Simulation summary

orthorhombic ordered Sn₀.₁₂₅Si₀.₃₇₅Ge₀.₅ (space group Fmm2), neutral tin vacancy (VSn), 32-atom cell, from the pure elements / DFT-HSE06 (remark: doubtful: it includes the strain energy of another functional's geometry) / defect formation energy 3.2 eV
rhombohedral K₃MoO₃F₃ (space group R3) / DFT-PBEsol / shear modulus (Hill average) 15.57 GPa / Young's modulus (Hill average) 40.54 GPa / elastic constant C11 62.97 GPa / elastic constant C12 30.45 GPa
trigonal In₅AlAs₄Sb₂ (space group P3m1), neutral indium vacancy (VIn) (site 2 of 5), 36-atom cell, from the pure elements / DFT-r2SCAN / defect formation energy 3.7 eV
rhombohedral HfNb₄MoN₆ (space group R3), phosphorus on the nitrogen site (PN) (site 1 of 2), 1 in 24 / DFT-PBEsol / substitution energy 3.6 eV
orthorhombic YNiAl₂ (100) surface (space group Cmmm), 10.4 Å film / TASK / work function 4.0 eV
Ba₂MgAu, (110) slab, about 8 Å thick (on the ordered crystal's own axes), with Ni for the outermost Au / rev-vdW-DF2 / density of states within about 0.2 eV of the Fermi level 1.064 states/eV per atom
trigonal HfSnS₂Te₂ (space group P-3m1), neutral tellurium vacancy (VTe), 24-atom cell / r²SCAN+D3(BJ) / density of states within about 0.4 eV of the Fermi level 0.301 states/eV per atom
monoclinic Lu₂GeSiO₇ (space group Cm), neutral lutetium vacancy (VLu), 33-atom cell, from the pure elements / MACE-MPA-0 (machine-learned potential) / defect formation energy 14.1 eV